DFT results

[HSE06] 4% biaxially tensile-strained free-standing ML 2H-MoS2 containing one O_S defect: stable defect charge q (EF = midgap) = 0.00 e, only thermodynamically stable charge state = 0.00 e
[r2SCAN+rVV10] single O atom adsorbed on a suspended 2H-WTe2 monolayer: stable defect charge q (EF = midgap) = 0.00 e
[rev-vdW-DF2] free-standing 1T-SnS2 monolayer with Be at the Sn site: stable defect charge q (EF = midgap) = 0.00 e
[dielectric-dependent range-separated hybrid r2SCAN] Ge on Se's site in free-standing monolayer 2H-WSe2: stable defect charge q (EF = midgap) = -1 e, upper limit of the stable charge-state range = 1 e, most negative thermodynamically stable charge = -2 e